- regular Ge-Ge bond with an added O atom near the nitrided GeO₂/Ge(001) interface, 1.1 Å deep in Ge, measured from interface 2: TASK (remark: one site in one model; one charge is only metastable; the defect moves or rebonds away from this site; the same calculation in HSE06 missed its lab check) transition level above valence band of Ge (+1/0) -1.62 eV
- H interstitial close to the Ge(001)/SiO₂ interface, amorphous SiO₂ layer, 1.0 Å away from interface 2, bonded to 1 oxygen when the charge is +1 and to 1 germanium when it is -1: HISS (remark: one site in one model; its rebonding leaves an atom further out short of a bond; its depth differs with its charge; the same calculation in HSE06 missed its lab check) transition level above valence band of Ge (+1/-1) 0.74 eV
- O vacancy with added H near the HfO₂/Ge(001) interface, in amorphous HfO₂, 0.4 Å from interface 1, where the upper (001) face of Ge meets HfO₂: HISS (remark: one site in one model; a metastable level in HSE06; the passivant doesn't stay bonded at the defect; includes a wider rearrangement of the stack; the same calculation in HSE06 missed its lab check) transition level above valence band of Ge (0/-1) 0.43 eV
- H interstitial close to the Ge(001)/Al₂O₃ interface, 6.8 Å from interface 2 into the Ge, lower (001) Ge face in contact with Al₂O₃, 2×Ge bonds for Q = +1, 1×Ge bonds for Q = -1: r2SCAN (remark: one site in one model; the same calculation in HSE06 missed its lab check) transition level above valence band of Ge (+1/-1) 0.17 eV